Within DFT (LDA), Ag$_{2}$S$_{4}$SiZn (P$\bar{3}$m1) is found to have a calculated VBM–CBM gap of 0.00 eV. As measured, Ag2S4SiZn (Pc) has an optical gap of 3.28 eV.

AlGa$_{2}$P$_{3}$ (aluminum gallium phosphide) (I$\bar{4}$m2) was studied in SevenNet-0 (machine-learned potential), where its volume per atom equals 20.9 Å3/atom.